First-principles data

| crystal | system | theory | remark | ΔQ relative to Ta self-diffusion (ΔE_m − E_b, vacancy mechanism, E_b > 0 for attraction) [eV] |
|---|---|---|---|---|
| Li_Ta in a-Ta4N | avg. over sites | PBEsol on r2SCAN geometries | not checked against measurements; a learned potential made the glass; only 1 site gave a value; sites were chosen for an easy hop of the host's atom | -1.03 |
| Ge_Ta in a-Ta50Si20N30 | avg. over sites | RPBE on r2SCAN geometries | not checked against measurements; a learned potential made the glass; only 1 site gave a value; sites were chosen for an easy hop of the host's atom | -1.83 |